First-principles data

At the GGA-PBE level, SrAlGeH (11$\bar{2}$0) [P3m1] (8.5 Å film) shows an electron affinity (EA) of 3.41 eV.

At the GGA-PBEsol level, Ga$_{2}$NAs (11$\bar{2}$0) [P3m1] (7.1 Å film) shows an electron affinity (EA) of 4.37 eV.

According to r2SCAN meta-GGA, a freestanding sheet of Ga$_{2}$TeSe (remark: doubtful) has an electron affinity (EA) of 3.82 eV.

At the HSE06@PBE level, a (110) slab of InSb (about 9 Å thick, with P for the outermost Sb) shows an electron affinity (EA) of 4.34 eV.

At the HSEsol level, a freestanding sheet of CdHgCl$_{4}$ [C2/m] (2 layers) shows an electron affinity (EA) of 4.84 eV.

At the vdW-DF-C09 level, a freestanding sheet of HfNCl [R$\bar{3}$m] (2 layers) shows an electron affinity (EA) of 4.52 eV.

At the GGA-PBE level, the (10-10) surface of InGaAl2O6 [P-3m1] (8.2 Å film) shows an electron affinity (EA) of 4.30 eV.

According to HSE06@PBE, LiAlO$_{2}$ (001) [P4$_{1}$2$_{1}$2] (4.7 Å film) has an electron affinity (EA) of 2.24 eV.

According to r2SCAN+rVV10, a freestanding sheet of InGaSSe [P$\bar{3}$m1] (3 layers) (remark: doubtful) has an electron affinity (EA) of 4.54 eV.

At the GGA-PBE level, In$_{3}$Ga$_{2}$AsSb$_{4}$ (11$\bar{2}$0) [R3m] (4.5 Å film) shows an electron affinity (EA) of 3.81 eV.

At the GGA-PBEsol level, a neutral Sb antisite on the Bi site (next to 3 Se and 3 Te) in a sheet of BiSbSeTe$_{2}$ (20-atom cell) (remark: doubtful) shows an electron affinity (EA) of 4.98 eV.

According to GGA-PBE, GeSi$_{2}$ (010) [Imma] (17.5 Å film, hydrogen-capped) has an electron affinity (EA) of 3.69 eV.